PET-MAD corrected by r2SCAN, by classical dynamics run on AgSbO3 in Pn-3, element: Ag, temperature: 600, vacancies: 0 finished: log tracer diffusion coefficient of Ag (or its upper limit) at 600 K in the perfect crystal = -5.03 log₁₀ of cm²/s, log10 of Ag's ionic conductivity (or its upper limit) at 600 K in the perfect crystal, in dynamics under a potential corrected by DFT = -0.10 S/cm, activation energy of Ag's diffusion in the perfect crystal, in dynamics under a potential corrected by DFT = 0.10 eV
PET-MAD corrected by r2SCAN+rVV10, by classical dynamics run on Ag7Te4 in P4_332, #212, element: Ag, temperature: 600, vacancies: 0 finished: log tracer diffusion coefficient of Ag (or its upper limit) at 600 K in the perfect crystal = -4.71 log₁₀ of cm²/s, activation energy of Ag's diffusion in the perfect crystal, in dynamics under a potential corrected by DFT = 0.14 eV